K3Cl2F5 (P-3m1) by DD-RSH-CAM => calculated Eg^dir − Eg (DD-RSH-CAM) 0.00 eV